Calculated properties

crystal; symmetry; method; surface energy per unit area [J m⁻²]
Nb3YO3 (1 1 1) surface; Pm-3m, cubic; r²SCAN; 0.81
TlPtPd2Ra2 (1 0 -3) surface; Cm, monoclinic; r²SCAN; 0.56